Computed values

When MgBe2V2O8 (space group P-3) is calculated with HSE06, the calculated bandgap is 5.01 eV.

We ran HSE06 on CrN (space group P63/mmc) and found that its calculated bandgap is 2.46 eV.

We ran HSE06 on Al6Sb4Te3 (space group Imm2) and found that its calculated bandgap is 1.53 eV.

When Sr2Be2Al2O7 (space group R-3m) is calculated with HSE06, the calculated bandgap is 5.03 eV.

When Mg2Zr4Pt4Sn5 (space group R3m) is calculated with HSE06 (remark: without spin-orbit coupling), the calculated bandgap is 0.11 eV.

We ran HSE06 on GdB3O6 (space group Ibam) and found that its calculated bandgap is 6.82 eV.

We ran optB86b-vdW on CsCuScTe3 (space group Cmcm) and found that its calculated bandgap is 0.00 eV.

We ran HSE06 on ordered Ba0.5Sr0.5Cu2O4 (space group Cmmm) and found that its calculated bandgap is 2.60 eV.

We ran evGW0 on AlSi2C2N (space group R3m) and found that its calculated bandgap is 3.85 eV.

We ran HSE06 on GeSiF6 (space group C2/c) and found that its calculated bandgap is 7.06 eV.

We ran HSE06 on Ca2NiTiO5 (space group P21/m) and found that its calculated bandgap is 3.37 eV.

When Be3V2O8 (space group R3) is calculated with HSE06, the calculated bandgap is 4.84 eV.